Calculated properties

Q: What does vdW-DF2 give for EtCOOH adsorbed on Ir(111), with a quarter layer of O in fcc hollows (2×2) (coverage 0.98 × 10¹⁴ cm⁻², molecular state) (remark: at best metastable, as a reacted form is lower in r2SCAN+rVV10)?
A: The shortest O_ads–Ir_surf bond distance is 2.26 Å.